Computed values

| Formula | Case | Method | Volumetric mass density [g/cm^3] | Mean nearest-neighbour distance [Å] | Shortest Zr–neighbor distance in the first coordination shell [Å] | Longest Zr bond length in the first coordination shell [Å] | Mean transverse strain ε_trans [%] |
|---|---|---|---|---|---|---|---|
| G-phase Zr6Co7Al16 | -1% uniaxial strain along [001] | DFT-PBEsol | 5.442 | 2.509 | 2.802 | 3.356 | 0.436 |